First-principles data

Within PBEsol on HSE06 geometries, substitutional Si on the Ga site complexed with substitutional Te on the P site (Si_Ga–Te_P) in zincblende gallium(III) phosphide (space group F4̄3m) (charge +1, spin 1/2, about C3v symmetry) (remark: this charge is never the stable one) is found to have a net spin magnetization summed over all Ga sites of 0.33 electrons, a net spin magnetization summed over all P sites of 0.31 electrons, a net spin magnetization summed over all Si sites of 0.34 electrons and a net spin magnetization summed over all Te sites of 0.03 electrons. Substitutional Ga on the Mg site complexed with a Mg monovacancy (Ga_Mg–V_Mg) in cubic magnesia (space group Fm3̄m) (charge +2, spin 3/2, about C2v symmetry) was studied in HSE06 hybrid DFT, where its net spin magnetization summed over all Ga sites equals 0.00 electrons, its net spin magnetization summed over all Mg sites equals -0.06 electrons and its net spin magnetization summed over all O sites equals 3.06 electrons. Substitutional Ta on the Ga site (Ta_Ga) in wurtzite gallium(III) nitride (space group P6₃mc) (charge +1, spin 1/2, about Cs symmetry) was studied in HSE06 hybrid DFT, where its net spin magnetization summed over all Ga sites equals 0.12 electrons, its net spin magnetization summed over all N sites equals 0.19 electrons and its net spin magnetization summed over all Ta sites equals 0.69 electrons. Re on Ga's site in InGaZnO4 (space group P2/m) (Ga and Zn ordered in rows, charge +2, spin 1, about Cs symmetry) was studied in HSE06 hybrid DFT, where its net spin magnetization summed over all Ga sites equals 0.01 electrons, its net spin magnetization summed over all In sites equals 0.01 electrons, its net spin magnetization summed over all O sites equals 0.53 electrons, its net spin magnetization summed over all Re sites equals 1.43 electrons and its net spin magnetization summed over all Zn sites equals 0.01 electrons.